Calculated properties

Q: What does MS-B86bl give for I_Te in MgCd2HgTe4 in I-4 (site fraction 1/16)?
A: The computed largest gap near EF is 0.899 eV and the computed energy gap between occupied and unoccupied states is 0.000 eV.